Calculated properties

| formula | case | method | remark | (-1/-2) charge transition level above the VBM of monoclinic HfO₂ [eV] |
|---|---|---|---|---|
| Al-decorated O vacancy (2 Al for 2 adjacent Hf) near the interface of m-HfO₂(001) on a-SiO₂ | within monoclinic HfO₂, 0.2 Å away from interface no. 1 | r²SCAN | one site in one model; includes a wider rearrangement of the stack; the same calculation in HSE06 missed its lab check | 3.62 |